Calculated properties

In the lab, bulk Ni2B (I4/mcm) shows a band gap of 0 eV (metallic, no gap). According to PBEsol, the (311) surface of Ni2B (Fm-3m) (8.7 Å film) has a theoretical energy band gap of 0.0 eV.